the Se interstitial embedded within the layer of free-standing monolayer InSe was studied in rev-vdW-DF2 (remark: such values missed their lab check), where its (+2/+1) defect level above the top of the valence band equals -0.53 eV, its (+2/+1) defect level below the bottom of the conduction band equals 1.99 eV and its defect level ε(+2/+1) with respect to the vacuum level equals -6.69 eV.

The etch step *Hf + *OH + HCl(g) → *Hf-Cl + H2O(g) (HCl turning OH into H2O; once the site has reacted with 1 HCl) on bare m-HfO2(-111) surface (1.31 nm² cell) was studied in r²SCAN+rVV10 (remark: not checked against measurements; a barrierless path may exist; other bonds change too), where its max_(i<j) (Ej − Ei) along the reaction path, including desorption equals 0.73 eV.

*CH4 → *CH3 + *H over Rh(211) was studied in harmonic transition-state theory on optB88-vdW//rev-vdW-DF2 (remark: the same calculation in rev-vdW-DF2 missed its lab check on barriers), where its 200 °C forward rate constant, log10(k/s⁻¹) equals 7.8, its 300 °C forward rate constant, log10(k/s⁻¹) equals 8.5, its 400 °C forward rate constant, log10(k/s⁻¹) equals 9.1, its common logarithm of the rate constant of the back reaction in s⁻¹ per site, at 300 °C and unit coverages equals 7.2 and its reactive sticking coefficient at 300 °C (log10) equals -2.9.

Within DD-RSH-CAM, a substitutional silver impurity at the germanium site (Ag(Ge)) in zinc-blende Ge0.5Si0.5 is found to have a zero-phonon line for hole capture in charge state -1 of 0.54 eV.